DFT results

With PBEsol, we obtain for a neutral aluminum antisite on the arsenic site in Al4P3As (Amm2) (32-atom supercell) (remark: doubtful: the moment doesn't fit the electron count, so bands are partly filled on this k-mesh) a theoretical ε(lowest unoccupied) − ε(highest occupied) of 0.000 eV.
With PBE, we obtain for a neutral Ge-on-Si antisite (site 1 of 6) in Ge5Si3 (Cm) (32-atom cell) a theoretical ε(lowest unoccupied) − ε(highest occupied) of 0.000 eV.
With PBE, we obtain for an arsenic dopant on a selenium site in Sn3PtS7Se (R3m) (1 of 4 replaced) a theoretical ε(lowest unoccupied) − ε(highest occupied) of 0.086 eV.
Calculations on a neutral Te vacancy (next to 3 Sb) in GeSb2Te4 (R3m) (28-atom cell) with rev-vdW-DF2 yield a theoretical ε(lowest unoccupied) − ε(highest occupied) of 0.146 eV.